DFT-PBEsol gives CaMo$_{2}$O$_{8}$Pb in I$\bar{4}$, No. 82 a bulk modulus of 77 GPa.